Calculated properties

According to TPSS, MoW₂N₃ (#190) ((11-20) plane strained biaxially by +2%) has a density of states N(E) averaged over approximately EF ± 0.4 eV of 0.480 states/eV per atom and a mean in-plane normal stress in the tension-positive convention of 11.34 GPa.
At the LDA level, nickel gallium sulfide (NiGa₂S₄) (#12) (uniaxially strained by +0.5% along [010]) shows a magnetization M of 0.00 μB per atom.